r²SCAN+rVV10 predicts that F₆LiSnTl (space group P312) has a density of 5.03 g cm⁻³, an energy relative to the most stable decomposition products of 46 meV/atom and a cohesive energy of 4.13 eV/atom.